Computed values

Ir2Nb9N8 (iridium niobium nitride) [#160]
functional: r2SCAN
formation energy per atom: -1.1 eV/atom